r²SCAN+rVV10 gives a freestanding (0001)-oriented film of wurtzite AlN (P63mc, 7 cation layers thick) (2×2 supercell, 3 × (OH⁻ on the +P face, H⁺ on the −P face), 1 In_Al per 33 Å² cell in the outermost −P cation layer) (remark: not checked against measurements) a solution energy (taking up wurtzite InN and giving off wurtzite AlN) of 0.719 eV per In.